DFT results

1. Ag(100)/NaI(100) interface: r2SCAN+rVV10 (remark: this method failed a lab check: work of separation) W_sep 0.439 J m-2
2. Sc6Hf2N (Fm-3m): PBEsol magnetic moment 0.00 μB/atom
3. ZrS₂(0001)/V₂O₅(001) stack: r2SCAN+rVV10 with HSE06 band edges ΔE_v (ZrS₂ relative to V₂O₅) 2.35 eV, ΔE_c (ZrS₂ relative to V₂O₅) 1.18 eV
4. Y₄C₅(100)/Cs₂O(0001) interface: r2SCAN+rVV10 minimum atom–atom distance between film and substrate 3.38 Å, interface dipole 1.87 eV